DFT results

crystal, system, theory, remark, Mg–O nearest-neighbour bond length for charge -1 [Å]
zircon-type ZrSiO₄, interstitial Mg (Mgᵢ), DD-RSH-CAM, this charge state isn't settled, 1.86